Calculated properties

Formula & Space group & Method & Remark & E_f [eV atom⁻¹] \\
\hline
indium antimonate & Cmcm & MS-PBEl & - & -1.2 \\
La1 Mn2 Si2 & I4/mmm & HSE06 & doubtful & -0.6 \\